DFT results

RPBE predicts that Ti GB diffusion, Σ5 (001) twist boundary in fcc Rh (remark: the same calculation in r2SCAN missed its lab check) has a migration barrier of the pair of substitutional Ti and a vacancy on Rh sites (along [310]) of 0.64 eV and a migration barrier of the pair of substitutional Ti and a vacancy on Rh sites (along [-130]) of 0.65 eV.